Simulation summary

hydroxylated (0001) surface of wurtzite ZnO with 5.6 bridging OH groups per nm², surface Zn atom (bonded to 4 O; 1.3 Å below the adsorbate-free surface's top heavy atom) beside intact adsorbed H2S, coverage 0.92 per nm² | r²SCAN+rVV10 (remark: the slab has an unscreened polarization field; at best metastable, as a reacted form is lower; a bond of the surface opens) | shortest Zn-O bond distance 1.97 angstrom | maximum Zn–O bond length 2.09 angstrom